With GGA-PBEsol, we obtain for the (010) surface plane of laurionite-type HPbOI (6.3 Å film) a valence band maximum below the vacuum level of 5.4 eV. With r²SCAN, we obtain for Al substituting for Mn in a sheet of CaMnCl4 (1 in 6) a valence band maximum below the vacuum level of 3.4 eV. Calculations on the (100) surface plane of FrGaS2 (space group No. 15) (10.3 Å film) with HSE yield a valence band maximum below the vacuum level of 5.6 eV. Calculations on the (110) surface plane of Ga2SnTe (space group No. 122) (13.1 Å film) with WC yield a valence band maximum below the vacuum level of 4.4 eV. Calculations on a sheet of Al2Se3 (space group P3m1) (1 layer) with sX-LDA (remark: doubtful) yield a valence band maximum below the vacuum level of 7.2 eV. Calculations on the (010) surface plane of MgCdZnTe3 (space group No. 44) (8.9 Å film) with r²SCAN yield a valence band maximum below the vacuum level of 5.7 eV. Calculations on a (001) film of CaTiF6 (about 8 Å thick, with Br for the outermost F) with LDA yield a valence band maximum below the vacuum level of 7.7 eV. Calculations on the (010) surface plane of BaCuBiSe3 (space group No. 11) (6.2 Å film) with r²SCAN yield a valence band maximum below the vacuum level of 4.3 eV.